Simulation summary

crystal	symmetry	theory	remark	energy of mixing from SrPbTi2O6 and CaPbTi2O6 in the P4/mmm structure [meV/atom]
SrCaPb2Ti4O12	I4/mmm, No. 139	B3LYP	doubtful: it includes the strain energy of another functional's geometry	0.620